Ba4Se3Te (Pmmm) by DFT-PBEsol -> ΔE_f -2.0 eV atom⁻¹
Cu₆IrSc (No. 225) by DFT-r2SCAN -> λ_ep 0.323, electronic MFP λ_e (T = 300 K) 5.762 nm
1T-MnSe₂, under biaxial strain of +0.75% in the (0001) plane by r2SCAN+rVV10+SOC -> net magnetization 1.0 Bohr magnetons per atom [experiment: MnSe2 (P-3m1): saturation moment per atom = 1.3 μB (monolayer, film, approximate, MBE-grown on GaSe-seeded GaAs)]
SiSn (No. 186), under biaxial strain of -0.5% in the (0001) plane by DFT-r2SCAN -> volume per atom 27 Å³ per atom